First-principles data

* VSn₂O₆ (P4₂/mnm, no. 136), on the lattice of MoSn2O6: LAK net moment 0.11 μB/atom
* Nb2Co3NiSi4 (P-4m2): PET-OMat-S (machine-learned potential) shear modulus (Hill average) 91.12 GPa, Young's modulus (Hill average) 236.5 GPa, elastic constant C11 295.9 GPa, elastic constant C12 139.8 GPa, elastic constant C13 142.3 GPa, elastic constant C33 313.7 GPa
* BaSrRu2O6 (Imm2), +1.5% uniaxial strain along [001]: DFT (PBEsol) density of states within about 0.2 eV of the Fermi level 0.503 states/eV per atom, spin polarisation near the Fermi level -8.35 %, largest spin moment on one atom 1.171 μB, energy relative to the unstrained cell 1.821 meV/atom, uniaxial stress, positive in tension 3.198 GPa
* Hg₂SeS (P4̄m2, no. 115): SevenNet-0 (machine-learned potential) energy of formation -0.17 eV/atom